First-principles data

The point defect Sb_Ca in orthorhombic CaV2O5 (Pmmn, #59) (1 in every 4 substituted) was studied in DFT (r2SCAN) (remark: doubtful), where its total spin moment per cell equals 0.011 Bohr magnetons and its highest spin moment of any atom equals 1.166 Bohr magnetons.
Within DFT (r2SCAN), LiRuO2 (Pnnm) is found to have an electronic DOS in a window of about ±0.4 eV centered on the Fermi energy of 0.438 states/eV per atom.
the orthorhombic Ag5Sn (010) surface (Cmmm, #65) (t_film = 6.0 Å) was studied in DFT-PBEsol, where its calculated energy band gap equals 0.0 eV.
Within DFT-PBEsol, tetragonal Sc3RuPd2 (P4/mmm, #123) is found to have a V/N of 17 Å³/atom.
Within PET-OMat-S (machine-learned potential), Mn substituting for Co in Fe3Co4Al (P4/mmm) (1 in 16) is found to have a substitution energy of 0.6 eV.
Within hybrid DFT (HSE06), Mg2Au4Sn (C2/m) is found to have an electronic DOS in a window of about ±0.4 eV centered on the Fermi energy of 0.256 states/eV per atom.
Within DFT (r2SCAN), the point defect Ta_Ti in tetragonal MgTiPd (P4/nmm, #129) (1 in every 8 substituted) is found to have an electronic DOS in a window of about ±0.4 eV centered on the Fermi energy of 0.531 states/eV per atom.
The point defect Ti_Hf in trigonal YHfB4 (P-3m1, #164) (1 in every 9 substituted) was studied in TM, where its electronic DOS in a window of about ±0.4 eV centered on the Fermi energy equals 0.230 states/eV per atom.